{"compound": "diamond-cubic germanium", "system": "Pt at a substitutional site, at the measured lattice, charge +1, spin 1/2, about C3v symmetry, nucleus: Ge with 4 Ge at 2.45 Å, 6.14 Å from the atom with the most spin, mean of 3 alike", "method": "DD-PBE0 on HSE06 geometries", "remark": "sensitive to the k-mesh", "net spin on the atom (in its Voronoi cell) [electrons]": 0.025}
{"compound": "amorphous ternary oxide containing indium and zinc in a mole ratio of 1 to 5", "system": "In atom (with a share of the trapped electrons; neighbours O at 2.16, 2.18, 2.18 and 2.29 Å; nearest metal Zn at 2.65 Å; 2.1 Å from the defect) at an O vacancy holding one H (charge -1; as H on metal; the missing O was bonded to 1 In and 3 Zn; nearest metals Zn at 1.6 Å, Zn at 1.9 Å, In at 2.1 Å, Zn at 2.5 Å and Zn at 3.1 Å)", "method": "r2SCAN meta-GGA", "remark": "a learned potential made the glass; it may ionize in a larger cell; metals trap two of the electrons, and in HSE06 such forms are almost never as stable as charge +1", "gain of s electrons in the atom's sphere (relative to the same atom without the defect)": 0.11}
{"compound": "surface obtained from the bare (111) face of bixbyite-structured Y2O3 by exchanging 0.5 O per nm² for 2 Br apiece", "system": "1.94 nm^2 surface supercell", "method": "HSE06//r²SCAN+rVV10", "highest occupied level of the slab's upper half (relative to vacuum) [eV]": -6.87, "lowest unoccupied level of the slab's upper half (relative to vacuum) [eV]": -2.08}
{"compound": "NF3 on clean Ni(111)", "system": "coverage 1.20 per nm², reacted: split into NF (on Ni) and 2 × F (on Ni), 2 F-N bonds opened", "method": "r²SCAN+rVV10", "remark": "this method missed its lab check; other products may be lower", "reactive adsorption energy from the gas (negative if exothermic) [eV]": -6.18}